DFT results

Q: What does r2SCAN give for HfTa2NbC4 [Cmmm]?
A: The length of lattice vector a is 6.376 Å, the b lattice parameter is 9.017 Å and the c-axis lattice parameter is 3.184 Å.